Computed values

Within rev-vdW-DF2//r2SCAN+rVV10, the etch step (*Si)2(*SiBr)SiBr + HBr(g) → (*Si)(*SiBr)SiBr2 + *SiH (HBr breaking the Si-Si back bond) on Si(100)-(2×1), with one Br on each dimer atom (1.18 nm² cell) (remark: not checked against measurements) is found to have an adsorption energy before reaction (negative if bound) of -0.17 eV and a reaction energy (from the separated reactants to the product, at the best site found) of 0.56 eV.